compound & space group & system & functional & Seebeck coefficient calculated with AMSET at 600 K and a hole concentration of 10¹⁹ cm⁻³ [μV K⁻¹] & AMSET-calculated p-type power factor maximized over carrier concentration at 600 K [μW/(cm K²)] & AMSET best-axis power factor S²σ at optimal hole doping at 600 K [μW/(cm K²)] & best-to-worst-axis S²σ ratio at 600 K from AMSET, at the hole concentration that maximises the best-axis S²σ & ZT_max (p-type, T = 600 K, κ$_{ph}$ assumed) \\
\hline
orthorhombic ZnGa$_{2}$GeN$_{4}$ & Pmn2$_{1}$ & temperature: 600, bands: hse06, carriers: holes, doping: 19 & AMSET without the carriers' screening of phonons (r2SCAN's bands fitted to HSE06's, with spin-orbit coupling) & 480 & 12.3 & 13.9 & 1.2 & 0.54 \\